First-principles data

compound	symmetry	case	theory	remark	result
monoclinic ordered MoTe1.5S0.5	Cm, #8	atomically thin sheet, 2 layers thick	rev-vdW-DF2	doubtful	VBM depth below vacuum 5.4 eV
orthorhombic Pt2Pd4Si3	Amm2, #38	gold at the palladium position (AuPd) (site 1 of 3), on 1 of 16 sublattice sites	SevenNet-l3i5 (machine-learned potential)	-	substitution energy 1.3 eV
rhombohedral ordered GeTe0.75Se0.25	R3m, #160	-	PBE	-	V/N 27 Å³ per atom
ordered InSe0.75S0.25	-	atomically thin sheet	PBE0@PBE	-	calculated band gap 3.0 eV
cubic ordered Al0.25Ga0.75Sb	P-43m, #215	-	PBE	doubtful: the gap is so narrow that the bands may be crossed or inverted	calculated band gap 0.0 eV
wurtzite CdS	P63mc, #186	(11-20) slab, film thickness 6.3 Å	PBE	-	surface energy σ 0.3 J/m²
tetragonal ZrGeTe	P4/nmm, #129	(100) slab, film thickness 15.5 Å	PBEsol	-	surface energy σ 1.3 J/m²
monoclinic Ti2NbTa2C5	C2/m, #12	-	PET-OMat-S (machine-learned potential)	-	ΔEf -0.8 eV atom⁻¹
rhombohedral YAlN2	R-3m, #166	(11-20) slab, film thickness 8.0 Å	HSE06	-	calculated minimum direct energy gap 1.897 eV
Ag2Nb2N3F3	C2	-	PBEsol	-	mass density 6.524 g/cm^3; nearest-neighbor distance averaged over all atoms 2.031 Å; a 9.752 Å; b 5.531 Å; lattice constant c 5.855 Å; angle β between the conventional lattice vectors a and c 126.2 deg
rhombohedral ordered InP0.2As0.8	R3m, #160	-	MACE-MPA-0 (machine-learned potential)	-	polycrystalline shear modulus in the Voigt-Reuss-Hill approximation 21.93 GPa; VRH-averaged elastic modulus E 58.15 GPa; elastic modulus C11 91.73 GPa; elastic modulus C12 40.91 GPa; elastic modulus C13 34.40 GPa; elastic modulus C33 98.65 GPa
trigonal ordered Ge0.625Si0.375	P3m1, #156	-	PBEsol	-	a 3.933 Å; lattice constant c 12.91 Å
rhombohedral MoSeTe	R3m, #160	atomically thin sheet, 2 layers thick	PBE+D3(BJ)	-	cleavage energy Ecl 0.6 J/m²
orthorhombic HfTi2VO8	Cmmm, #65	neutral oxygen vacancy defect (Va(O)) (next to 2 Ti and 1 V), 24 atoms per supercell, pure elements as reference	MS2	doubtful: it includes the strain energy of another functional's geometry	defect formation energy 4.1 eV
orthorhombic TiSiGe	F222, #22	(110) slab, film thickness 6.4 Å	PET-OMat-S (machine-learned potential)	-	surface energy σ 1.5 J/m²
monoclinic YLaSi2O7	C2, #5	-	MACE-MPA-0 (machine-learned potential)	-	ΔEf -3.4 eV atom⁻¹